Relaxed structures from a DFT study of Ti on Al's site in Al2SbAs (P-4m2)

They can include metastable forms and reference structures, such as a clean host or a free molecule. Learned potentials proposed many of the starting structures, and made any amorphous part.

A periodic cell (Al23As12Sb12Ti, charge +1), relaxed in r2SCAN+rVV10:
48
Lattice="-4.1789 -8.3578 -5.9181 4.1789 -8.3578 5.9181 -8.3578 4.1789 5.9181" pbc="T T T"
As -6.355 -6.272 -2.961
Al -2.12 -12.547 -1.611
Al -6.286 -8.384 -1.594
Al -2.076 -8.377 -1.576
Al -6.28 -4.162 -1.596
Al -2.077 -4.153 -1.577
Sb -4.186 -8.351 -0.017
Sb -8.36 -4.189 0.007
Sb -4.184 -4.19 -0.012
Al -0.004 -10.461 1.632
Al -4.183 -10.442 1.574
Al -8.351 -6.28 1.591
Al -4.181 -6.274 1.589
Al -0.004 -6.267 1.593
Al -8.287 -2.085 1.573
Al -4.171 -2.099 1.581
Al 0.01 -2.069 1.629
Ti 0 -14.621 1.718
As -6.271 -10.446 2.938
As -2.09 -6.269 2.947
As -2.106 -10.448 2.954
As -10.428 -6.268 2.968
As -6.271 -6.275 2.958
As -10.358 -2.088 2.97
As -6.238 -2.096 2.966
As -2.089 -2.094 2.95
Al -6.237 -12.523 4.292
Al -6.236 -8.368 4.295
Al -2.09 -8.353 4.302
Al 2.06 -8.344 4.306
Al -6.265 -4.187 4.314
Al -2.094 -4.183 4.305
Al -6.271 -0.002 4.313
Sb -8.349 -12.487 5.917
Sb -8.35 -8.397 5.915
Sb -4.169 -8.352 5.912
Sb -0.012 -8.369 5.913
Sb -8.344 -4.2 5.926
Sb -4.178 -4.18 5.903
Sb -0.013 -4.175 5.912
Sb -8.345 0.024 5.928
Sb -4.191 0 5.914
Al -4.192 -6.26 7.495
Al -0.078 -6.269 7.482
Al -4.181 -2.095 7.492
As -6.26 -6.263 8.882
As -2.125 -6.265 8.884
As -6.263 -2.087 8.865

A periodic cell (Al23As12Sb12Ti, charge -1, atomic moments summing to 1.5 μB), relaxed in r2SCAN+rVV10 with forces of up to 0.12 eV/Å left:
48
Lattice="-4.1789 -8.3578 -5.9181 4.1789 -8.3578 5.9181 -8.3578 4.1789 5.9181" pbc="T T T"
As -6.423 -6.27 -2.916
Al -2.072 -12.525 -1.606
Al -6.318 -8.355 -1.602
Al -2.032 -8.353 -1.581
Al -6.331 -4.186 -1.599
Al -2.035 -4.184 -1.577
Sb -4.183 -8.352 -0.042
Sb -4.184 -4.18 -0.045
Sb -8.383 -4.149 0.024
Al -0.003 -10.481 1.579
Al -4.19 -10.443 1.56
Al -8.356 -6.257 1.59
Al -4.176 -6.263 1.558
Al 0.01 -6.267 1.594
Al -8.312 -2.072 1.622
Al -4.151 -2.095 1.565
Al 0.03 -2.049 1.577
Ti -0.009 -14.617 1.728
As -2.107 -10.459 2.941
As -6.264 -10.448 2.943
As -6.253 -6.261 2.941
As -2.093 -6.267 2.943
As -2.073 -2.083 2.943
As 2.076 -10.469 2.961
As -10.433 -6.254 2.967
As 2.08 -6.277 2.973
As -10.313 -2.088 3.031
As -6.214 -2.09 2.958
Al -6.284 -12.543 4.311
Al -2.091 -8.367 4.293
Al 2.101 -8.381 4.314
Al -6.277 -8.35 4.303
Al -6.265 -4.179 4.316
Al -2.082 -4.17 4.297
Al -6.266 -0.001 4.323
Sb -8.35 -8.357 5.888
Sb -4.173 -8.366 5.898
Sb -0.007 -8.361 5.895
Sb -4.169 -4.183 5.908
Sb -0.002 -4.189 5.902
Sb -4.193 -0.015 5.949
Sb -8.328 -4.191 5.951
Sb -8.328 0.014 5.954
Al -4.216 -6.28 7.497
Al -0.072 -6.278 7.509
Al -4.196 -2.106 7.525
As -2.141 -6.276 8.869
Sb -4.178 -4.166 11.812

A periodic cell (Al23As12Sb12Ti, atomic moments summing to 0.8 μB), relaxed in r2SCAN+rVV10 with forces of up to 0.11 eV/Å left:
48
Lattice="-4.1789 -8.3578 -5.9181 4.1789 -8.3578 5.9181 -8.3578 4.1789 5.9181" pbc="T T T"
Ti -4.18 -6.261 -4.101
As -6.43 -6.278 -2.94
Al -2.075 -12.541 -1.597
Al -6.304 -8.381 -1.602
Al -2.054 -8.368 -1.586
Al -6.302 -4.171 -1.609
Al -2.056 -4.159 -1.584
Sb 0.001 -16.658 0.026
Sb 0.013 -12.584 0.018
Sb -4.184 -8.351 -0.036
Sb -8.372 -4.175 -0.001
Sb -4.184 -4.189 -0.033
Al -0.002 -10.472 1.585
Al -4.189 -10.443 1.564
Al -8.352 -6.266 1.59
Al -4.184 -6.272 1.575
Al 0.003 -6.266 1.593
Al -8.271 -2.081 1.576
Al -4.153 -2.096 1.567
Al 0.026 -2.06 1.588
As -2.104 -10.452 2.936
As -6.269 -10.446 2.94
As -2.094 -6.269 2.941
As -2.075 -2.096 2.939
As 2.081 -10.444 2.962
As -10.428 -6.267 2.967
As -6.265 -6.272 2.955
As 2.089 -6.268 2.959
As -10.291 -2.085 2.999
As -6.213 -2.093 2.957
Al -6.285 -12.524 4.312
Al -6.272 -8.365 4.31
Al -2.092 -8.363 4.289
Al 2.098 -8.352 4.319
Al -6.265 -4.182 4.313
Al -2.089 -4.178 4.298
Al -6.269 -0.002 4.316
Sb -4.17 -8.354 5.898
Sb -0.011 -8.366 5.895
Sb -8.337 -4.186 5.933
Sb -4.174 -4.182 5.904
Sb -0.006 -4.179 5.9
Sb -8.339 0.012 5.935
Sb -4.192 -0.006 5.929
Al -4.211 -6.269 7.497
Al -0.106 -6.272 7.483
Al -4.188 -2.1 7.506
As -2.148 -6.265 8.884

A periodic cell (Al47As24Sb24Ti, charge +1), relaxed in r2SCAN+rVV10:
96
Lattice="0 8.3578 11.8363 8.3578 -12.5367 0 8.3578 12.5367 0" pbc="T T T"
Sb 8.358 -12.453 0.003
Sb 8.358 -8.437 0.003
Sb 4.179 -4.177 0.008
Sb 8.359 -4.218 0.007
Sb 12.537 -4.179 0.007
Sb 4.187 -0.006 0.003
Sb 8.359 -0.011 0.006
Sb 12.531 -0.006 0.004
Sb 4.19 4.19 0.002
Sb 8.359 4.194 0.005
Sb 12.529 4.189 0.002
Sb 8.358 8.4 0.006
Al 8.36 -6.301 1.625
Al 4.187 -2.092 1.603
Al 8.358 -2.11 1.598
Al 12.531 -2.093 1.602
Al 4.248 2.092 1.578
Al 8.359 2.092 1.591
Al 12.47 2.093 1.578
Al 4.188 6.274 1.604
Al 8.359 6.292 1.599
Al 12.53 6.274 1.602
Al 8.359 10.483 1.625
Ti 8.358 -10.446 1.733
As 6.263 -6.269 2.963
As 10.455 -6.269 2.965
As 6.272 -2.092 2.964
As 10.444 -2.092 2.963
As 2.172 2.092 2.975
As 6.291 2.091 2.975
As 10.425 2.091 2.974
As 14.545 2.092 2.974
As 6.273 6.272 2.964
As 10.444 6.273 2.963
As 6.263 10.45 2.964
As 10.454 10.45 2.965
Al 6.267 -4.177 4.328
Al 10.449 -4.177 4.329
Al 2.101 -0.02 4.345
Al 6.272 -0.005 4.326
Al 10.442 -0.005 4.325
Al 14.616 -0.021 4.344
Al 2.105 4.203 4.348
Al 6.275 4.186 4.33
Al 10.44 4.187 4.328
Al 14.613 4.203 4.346
Al 6.273 8.356 4.329
Al 10.444 8.356 4.329
Sb 8.358 -4.18 5.916
Sb 4.19 0.004 5.931
Sb 8.359 -0.002 5.921
Sb 12.526 0.006 5.93
Sb 0.001 4.177 5.92
Sb 4.194 4.18 5.936
Sb 8.359 4.178 5.928
Sb 12.523 4.178 5.933
Sb 4.182 8.351 5.92
Sb 8.359 8.36 5.924
Sb 12.535 8.353 5.919
Sb 8.359 12.544 5.92
Al 8.359 -6.263 7.515
Al 8.358 -2.092 7.505
Al 4.177 2.09 7.53
Al 8.359 2.085 7.517
Al 12.541 2.091 7.529
Al 4.185 6.273 7.527
Al 8.358 6.27 7.518
Al 12.533 6.273 7.524
Al 4.194 10.442 7.511
Al 8.359 10.45 7.516
Al 12.525 10.441 7.512
Al 8.359 14.63 7.521
As 6.268 -2.09 8.866
As 10.449 -2.089 8.864
As 6.274 2.087 8.887
As 10.443 2.087 8.886
As 2.086 6.272 8.883
As 6.274 6.262 8.886
As 10.443 6.263 8.885
As 14.63 6.272 8.882
As 6.273 10.449 8.882
As 10.444 10.449 8.883
As 6.273 14.635 8.886
As 10.443 14.634 8.886
Al 6.24 -0.01 10.227
Al 10.477 -0.01 10.226
Al 10.45 4.175 10.25
Al 2.118 8.369 10.225
Al 6.276 8.355 10.239
Al 10.441 8.355 10.239
Al 14.598 8.367 10.226
Al 6.277 12.542 10.238
Al 10.44 12.541 10.238
Al 2.092 4.186 10.251
Al 6.266 4.175 10.252
Al 14.623 4.187 10.25

A periodic cell (Al47As24Sb24Ti, charge -1, atomic moments summing to 1.5 μB), relaxed in r2SCAN+rVV10:
96
Lattice="0 8.3578 11.8363 8.3578 -12.5367 0 8.3578 12.5367 0" pbc="T T T"
Sb 4.176 -4.174 0.002
Sb 8.358 -4.163 0.014
Sb 12.538 -4.176 0.001
Sb 4.173 0.006 0
Sb 8.358 0.01 0.009
Sb 8.356 8.35 0.009
Al 8.358 -6.288 1.568
Al 4.177 -2.081 1.599
Al 8.359 -2.076 1.607
Al 12.539 -2.081 1.597
Al 4.226 2.09 1.616
Al 8.359 2.095 1.605
Al 12.493 2.091 1.613
Al 4.175 6.263 1.591
Al 8.357 6.261 1.597
Al 12.54 6.263 1.59
Al 8.358 10.469 1.574
Ti 8.359 -10.443 1.733
As 6.27 -6.269 2.954
As 10.445 -6.27 2.956
As 6.266 -2.086 2.968
As 10.45 -2.085 2.969
As 2.224 2.092 3.02
As 6.3 2.092 2.973
As 10.419 2.091 2.972
As 14.493 2.091 3.018
As 6.266 6.27 2.959
As 10.448 6.27 2.959
As 6.269 10.453 2.96
As 10.445 10.454 2.96
Al 6.269 -4.186 4.321
Al 10.445 -4.186 4.321
Al 2.131 0.009 4.335
Al 6.269 0.002 4.337
Al 10.445 0.002 4.338
Al 14.585 0.008 4.333
Al 2.13 4.178 4.33
Al 6.268 4.184 4.329
Al 10.444 4.183 4.327
Al 14.587 4.177 4.327
Al 6.267 8.366 4.318
Al 10.447 8.366 4.318
Sb 8.358 -8.361 5.889
Sb 8.357 -4.179 5.924
Sb 8.357 -0.001 5.934
Sb 4.196 4.202 5.943
Sb 8.358 4.186 5.924
Sb 12.518 4.199 5.938
Sb 4.18 8.358 5.917
Sb 8.358 8.366 5.918
Sb 12.536 8.358 5.917
Sb 8.358 12.547 5.894
Sb 4.195 -0.018 5.954
Sb 12.521 -0.018 5.952
Al 8.357 -6.283 7.505
Al 8.357 -2.093 7.531
Al 4.179 2.098 7.514
Al 8.358 2.097 7.523
Al 12.537 2.098 7.512
Al 4.195 6.28 7.53
Al 8.357 6.277 7.519
Al 12.52 6.277 7.526
Al 4.163 10.433 7.536
Al 12.553 10.433 7.536
Al 8.357 10.465 7.505
Al 8.358 14.632 7.499
As 6.272 -2.1 8.896
As 10.442 -2.098 8.895
As 6.261 2.101 8.877
As 10.455 2.102 8.875
As 2.096 6.259 8.868
As 6.278 6.282 8.895
As 10.436 6.281 8.892
As 14.617 6.26 8.866
As 6.269 10.451 8.879
As 10.444 10.451 8.878
As 6.271 14.63 8.873
As 10.443 14.629 8.873
Al 6.285 0.01 10.241
Al 10.429 0.012 10.241
Al 2.084 4.179 10.241
Al 6.272 4.184 10.249
Al 10.442 4.185 10.247
Al 14.629 4.18 10.24
Al 2.068 8.338 10.247
Al 14.646 8.336 10.247
Al 6.263 12.543 10.241
Al 10.448 12.543 10.242
Al 6.267 8.368 10.255
Al 10.445 8.368 10.252
Sb 8.358 -4.163 11.828
Sb 8.358 -0.015 11.819
Sb 12.54 8.364 11.834
Sb 4.175 12.528 11.832
Sb 8.356 12.533 11.835
Sb 12.539 12.529 11.83

A periodic cell (Al47As24Sb24Ti, atomic moments summing to 0.8 μB), relaxed in r2SCAN+rVV10:
96
Lattice="0 8.3578 11.8363 8.3578 -12.5367 0 8.3578 12.5367 0" pbc="T T T"
Sb 8.357 -12.473 0.031
Sb 8.359 -8.418 0.024
Sb 8.361 -4.182 0.002
Sb 8.361 0.002 0.001
Al 8.362 -6.289 1.578
Al 4.184 -2.086 1.592
Al 8.358 -2.09 1.595
Al 12.535 -2.089 1.596
Al 4.263 2.093 1.579
Al 8.359 2.097 1.59
Al 12.452 2.089 1.576
Al 4.183 6.271 1.594
Al 8.359 6.278 1.595
Al 12.536 6.27 1.592
Al 8.364 10.47 1.581
Ti 8.358 -10.443 1.828
As 6.27 -6.263 2.949
As 10.451 -6.264 2.954
As 6.269 -2.089 2.959
As 10.445 -2.088 2.958
As 2.243 2.093 3.001
As 6.305 2.092 2.974
As 10.413 2.094 2.975
As 14.472 2.094 2.998
As 6.271 6.274 2.958
As 10.448 6.274 2.957
As 6.271 10.446 2.951
As 10.453 10.449 2.954
Al 6.272 -4.18 4.319
Al 10.449 -4.178 4.32
Al 2.121 -0.014 4.335
Al 6.278 -0.005 4.326
Al 10.44 -0.003 4.325
Al 14.597 -0.016 4.329
Al 2.123 4.2 4.335
Al 6.277 4.189 4.325
Al 10.44 4.191 4.326
Al 14.596 4.202 4.332
Al 6.27 8.362 4.321
Al 10.448 8.362 4.32
Sb 8.359 -8.351 5.896
Sb 8.361 -4.179 5.914
Sb 4.2 -0.003 5.934
Sb 8.36 0 5.928
Sb 12.52 0.001 5.932
Sb 4.203 4.186 5.936
Sb 8.358 4.18 5.927
Sb 12.518 4.182 5.936
Sb 4.18 8.354 5.917
Sb 8.36 8.362 5.915
Sb 12.54 8.357 5.911
Sb 8.358 12.544 5.897
Al 8.358 -6.266 7.51
Al 8.357 -2.094 7.515
Al 4.181 2.091 7.522
Al 8.359 2.09 7.521
Al 12.538 2.09 7.523
Al 4.184 6.276 7.526
Al 8.359 6.275 7.514
Al 12.534 6.277 7.52
Al 4.18 10.442 7.515
Al 12.54 10.44 7.515
Al 8.359 10.455 7.503
Al 8.362 14.634 7.499
As 6.269 -2.09 8.874
As 10.448 -2.091 8.871
As 6.271 2.092 8.884
As 10.447 2.09 8.884
As 2.087 6.273 8.88
As 6.275 6.272 8.881
As 10.445 6.272 8.879
As 14.628 6.272 8.879
As 6.273 10.452 8.872
As 10.446 10.453 8.87
As 6.279 14.633 8.87
As 10.443 14.632 8.874
Al 6.281 -0.004 10.24
Al 10.439 -0.006 10.239
Al 2.089 4.183 10.239
Al 6.272 4.182 10.245
Al 10.447 4.182 10.241
Al 14.63 4.182 10.239
Al 2.073 8.365 10.241
Al 6.276 8.362 10.236
Al 10.442 8.362 10.234
Al 14.64 8.364 10.24
Al 6.274 12.545 10.23
Al 10.445 12.543 10.233
Sb 4.18 4.181 11.834
Sb 12.54 4.182 11.833
Sb 12.537 8.349 11.823
Sb 4.18 8.357 11.823
Sb 4.184 12.545 11.824
Sb 8.36 12.548 11.832
Sb 12.538 12.542 11.824
Sb 8.36 16.725 11.835

A periodic cell (Al23As12Sb12Ti, charge +1), relaxed in HSE06:
48
Lattice="-4.1789 -8.3578 -5.9181 4.1789 -8.3578 5.9181 -8.3578 4.1789 5.9181" pbc="T T T"
As -6.343 -6.27 -2.969
Al -2.116 -12.55 -1.607
Al -6.278 -8.383 -1.597
Al -2.085 -8.379 -1.577
Al -6.275 -4.161 -1.598
Al -2.087 -4.152 -1.579
Sb -4.188 -8.352 -0.01
Sb -8.357 -4.188 0.002
Sb -4.186 -4.19 -0.007
Al -0.003 -10.468 1.629
Al -4.184 -10.443 1.574
Al -8.35 -6.279 1.589
Al -4.18 -6.274 1.59
Al -0.002 -6.267 1.59
Al -8.294 -2.088 1.567
Al -4.176 -2.097 1.581
Al 0.01 -2.064 1.629
Ti 0.003 -14.62 1.715
As -6.271 -10.445 2.938
As -2.088 -6.271 2.946
As -2.092 -2.094 2.948
As -2.104 -10.447 2.951
As -10.428 -6.271 2.967
As -6.27 -6.278 2.957
As -10.367 -2.089 2.967
As -6.246 -2.094 2.966
Al -6.239 -12.52 4.294
Al -6.235 -8.371 4.3
Al -2.092 -8.354 4.304
Al 2.063 -8.342 4.31
Al -6.264 -4.189 4.314
Al -2.097 -4.184 4.303
Al -6.265 0 4.316
Sb -8.349 -12.478 5.921
Sb -8.348 -8.407 5.917
Sb -0.012 -8.366 5.914
Sb -4.168 -8.349 5.917
Sb -8.349 -4.202 5.923
Sb -4.177 -4.179 5.907
Sb -0.015 -4.175 5.909
Sb -8.35 0.025 5.924
Sb -4.179 -0.002 5.917
Al -4.191 -6.257 7.499
Al -0.072 -6.267 7.479
Al -4.183 -2.095 7.494
As -6.262 -6.261 8.883
As -2.119 -6.264 8.883
As -6.265 -2.088 8.868

A periodic cell (Al23As12Sb12Ti, charge -1, net moment 2 μB), relaxed in HSE06:
48
Lattice="-4.1789 -8.3578 -5.9181 4.1789 -8.3578 5.9181 -8.3578 4.1789 5.9181" pbc="T T T"
As -2.088 -10.419 -2.957
As -6.428 -6.27 -2.905
Al -2.07 -12.513 -1.611
Al -6.313 -8.352 -1.597
Al -2.034 -8.342 -1.577
Al -6.329 -4.186 -1.597
Al -2.043 -4.186 -1.577
Sb -4.18 -8.354 -0.034
Sb -8.384 -4.155 0.024
Sb -4.185 -4.177 -0.042
Sb 0.022 -4.167 0.041
Al -0.008 -10.494 1.566
Al -4.195 -10.444 1.564
Al -8.36 -6.257 1.596
Al -4.171 -6.26 1.555
Al 0.016 -6.268 1.6
Al -8.311 -2.076 1.624
Al -4.151 -2.096 1.566
Al 0.023 -2.042 1.568
Ti -0.005 -14.619 1.715
As -2.106 -10.456 2.938
As 2.064 -10.477 2.948
As -6.247 -6.257 2.932
As -2.09 -6.27 2.943
As -2.073 -2.084 2.944
As -6.269 -10.451 2.952
As 2.085 -6.278 2.984
As -10.303 -2.084 3.034
As -6.212 -2.088 2.959
Al -6.286 -12.553 4.309
Al -2.098 -8.368 4.301
Al 2.103 -8.394 4.309
Al -6.278 -8.343 4.3
Al -6.26 -4.18 4.316
Al -2.086 -4.173 4.302
Al -6.265 0 4.327
Sb -8.352 -8.358 5.867
Sb -4.182 -8.365 5.908
Sb -0.002 -8.361 5.895
Sb -4.171 -4.18 5.916
Sb 0.003 -4.187 5.901
Sb -8.326 -4.19 5.956
Sb -4.189 -0.013 5.951
Al -4.215 -6.277 7.503
Al -0.062 -6.278 7.506
Al -4.197 -2.102 7.529
As -2.131 -6.283 8.861
Sb -4.181 -4.171 11.794

A periodic cell (Al23As12Sb12Ti, net moment 1 μB), relaxed in HSE06:
48
Lattice="-4.1789 -8.3578 -5.9181 4.1789 -8.3578 5.9181 -8.3578 4.1789 5.9181" pbc="T T T"
Ti -4.179 -6.261 -4.136
As -6.423 -6.284 -2.942
Al -2.076 -12.536 -1.592
Al -6.303 -8.38 -1.597
Al -2.057 -8.36 -1.582
Al -6.301 -4.176 -1.607
Al -2.056 -4.159 -1.577
Sb -0.005 -16.672 0.009
Sb -4.184 -8.352 -0.031
Sb -8.369 -4.176 0.004
Sb -4.184 -4.186 -0.035
Al -0.004 -10.475 1.579
Al -4.19 -10.444 1.564
Al -8.352 -6.268 1.591
Al -4.178 -6.268 1.567
Al 0.007 -6.265 1.592
Al -8.277 -2.081 1.578
Al -4.156 -2.096 1.563
Al 0.024 -2.057 1.587
As -2.103 -10.453 2.937
As -6.27 -10.446 2.945
As -6.257 -6.269 2.948
As -2.091 -6.271 2.941
As -2.077 -2.097 2.94
As 2.075 -10.448 2.958
As -10.432 -6.261 2.968
As 2.089 -6.269 2.969
As -10.298 -2.076 2.997
As -6.215 -2.091 2.958
Al -6.281 -12.526 4.319
Al -6.267 -8.359 4.309
Al -2.097 -8.363 4.298
Al 2.095 -8.36 4.321
Al -6.261 -4.183 4.316
Al -2.093 -4.181 4.303
Al -6.266 0 4.321
Sb -8.338 -8.393 5.917
Sb -4.175 -8.352 5.905
Sb -0.01 -8.364 5.896
Sb -8.338 -4.185 5.935
Sb -4.175 -4.181 5.912
Sb -0.006 -4.179 5.899
Sb -8.339 0.014 5.941
Sb -4.188 -0.009 5.934
Al -4.21 -6.268 7.502
Al -0.097 -6.272 7.481
Al -4.191 -2.1 7.511
As -2.14 -6.265 8.883

A periodic cell (Al23As12Sb12Ti, charge +1), relaxed in DD-RSH-CAM:
48
Lattice="-4.1789 -8.3578 -5.9181 4.1789 -8.3578 5.9181 -8.3578 4.1789 5.9181" pbc="T T T"
As -6.344 -6.27 -2.973
Al -2.117 -12.551 -1.607
Al -6.278 -8.381 -1.6
Al -2.086 -8.378 -1.579
Al -6.275 -4.163 -1.601
Al -2.087 -4.153 -1.581
Sb -4.188 -8.352 -0.01
Sb -8.356 -4.188 0.003
Sb -4.186 -4.19 -0.007
Al -0.003 -10.471 1.632
Al -4.184 -10.443 1.574
Al -8.35 -6.279 1.59
Al -4.181 -6.274 1.591
Al -0.003 -6.267 1.59
Al -8.292 -2.087 1.568
Al -4.176 -2.098 1.581
Al 0.01 -2.062 1.632
Ti 0.004 -14.62 1.716
As -6.271 -10.445 2.937
As -2.088 -6.271 2.946
As -2.092 -2.094 2.948
As -2.105 -10.448 2.952
As -10.427 -6.271 2.968
As -6.271 -6.279 2.958
As -10.367 -2.088 2.965
As -6.245 -2.095 2.966
Al -6.238 -12.519 4.294
Al -6.234 -8.372 4.299
Al -2.092 -8.354 4.303
Al 2.062 -8.341 4.311
Al -6.264 -4.19 4.313
Al -2.097 -4.184 4.302
Al -6.264 0 4.315
Sb -8.348 -12.476 5.921
Sb -8.348 -8.409 5.917
Sb -0.013 -8.366 5.914
Sb -4.167 -8.349 5.918
Sb -8.349 -4.204 5.924
Sb -4.177 -4.179 5.907
Sb -0.016 -4.174 5.91
Sb -8.35 0.027 5.924
Sb -4.178 -0.003 5.917
Al -4.192 -6.256 7.499
Al -0.074 -6.267 7.48
Al -4.183 -2.095 7.495
As -6.261 -6.26 8.884
As -2.121 -6.264 8.884
As -6.265 -2.088 8.868

A periodic cell (Al23As12Sb12Ti, charge -1, net moment 2 μB), relaxed in DD-RSH-CAM with forces of up to 0.11 eV/Å left:
48
Lattice="-4.1789 -8.3578 -5.9181 4.1789 -8.3578 5.9181 -8.3578 4.1789 5.9181" pbc="T T T"
As -2.089 -10.416 -2.959
As -6.444 -6.27 -2.895
Al -2.074 -12.51 -1.616
Al -6.317 -8.353 -1.593
Al -2.03 -8.344 -1.573
Al -6.333 -4.185 -1.593
Al -2.039 -4.185 -1.573
Sb -4.179 -8.354 -0.034
Sb -8.387 -4.152 0.028
Sb -4.185 -4.176 -0.043
Sb 0.027 -4.17 0.043
Al -0.009 -10.487 1.567
Al -4.195 -10.445 1.564
Al -8.36 -6.257 1.597
Al -4.17 -6.259 1.554
Al 0.016 -6.268 1.603
Al -8.304 -2.075 1.628
Al -4.149 -2.096 1.566
Al 0.023 -2.048 1.569
Ti -0.004 -14.619 1.714
As -2.107 -10.458 2.939
As 2.063 -10.48 2.948
As -6.245 -6.255 2.93
As -2.091 -6.27 2.943
As -2.073 -2.082 2.945
As -6.268 -10.45 2.952
As 2.085 -6.279 2.985
As -10.288 -2.084 3.045
As -6.206 -2.088 2.96
Al -6.282 -12.556 4.304
Al -2.098 -8.368 4.3
Al 2.099 -8.397 4.305
Al -6.273 -8.34 4.295
Al -6.259 -4.18 4.315
Al -2.086 -4.173 4.301
Al -6.265 0 4.325
Sb -4.181 -8.366 5.907
Sb -0.003 -8.361 5.894
Sb -8.352 -8.335 5.852
Sb -4.17 -4.18 5.916
Sb 0.002 -4.188 5.9
Sb -8.322 -4.187 5.959
Sb -4.192 -0.014 5.955
Al -4.217 -6.278 7.501
Al -0.068 -6.278 7.507
Al -4.197 -2.104 7.532
As -2.135 -6.285 8.859
Sb -4.181 -4.194 11.779

A periodic cell (Al23As12Sb12Ti, net moment 1 μB), relaxed in DD-RSH-CAM:
48
Lattice="-4.1789 -8.3578 -5.9181 4.1789 -8.3578 5.9181 -8.3578 4.1789 5.9181" pbc="T T T"
Ti -4.179 -6.26 -4.126
As -6.434 -6.282 -2.942
Al -2.074 -12.534 -1.592
Al -6.304 -8.379 -1.599
Al -2.053 -8.361 -1.581
Al -6.304 -4.175 -1.608
Al -2.054 -4.161 -1.579
Sb -0.003 -16.679 0.008
Sb -4.184 -8.351 -0.033
Sb -8.37 -4.176 0.006
Sb -4.184 -4.187 -0.037
Al -0.005 -10.472 1.579
Al -4.192 -10.444 1.564
Al -8.352 -6.268 1.593
Al -4.178 -6.268 1.568
Al 0.008 -6.266 1.595
Al -8.27 -2.08 1.577
Al -4.154 -2.096 1.563
Al 0.024 -2.06 1.585
As -2.104 -10.453 2.936
As -6.27 -10.446 2.946
As -6.257 -6.269 2.948
As -2.091 -6.271 2.941
As -2.075 -2.096 2.939
As 2.073 -10.449 2.959
As -10.433 -6.261 2.967
As 2.089 -6.269 2.972
As -10.287 -2.079 2.998
As -6.211 -2.092 2.958
Al -6.282 -12.527 4.318
Al -6.268 -8.358 4.309
Al -2.097 -8.363 4.296
Al 2.096 -8.361 4.322
Al -6.261 -4.183 4.315
Al -2.094 -4.18 4.302
Al -6.266 -0.001 4.32
Sb -8.34 -8.386 5.917
Sb -4.175 -8.351 5.905
Sb -0.01 -8.365 5.894
Sb -8.336 -4.184 5.937
Sb -4.175 -4.181 5.913
Sb -0.006 -4.179 5.898
Sb -8.338 0.011 5.942
Sb -4.188 -0.009 5.935
Al -4.212 -6.267 7.503
Al -0.104 -6.272 7.478
Al -4.191 -2.1 7.513
As -2.142 -6.266 8.882
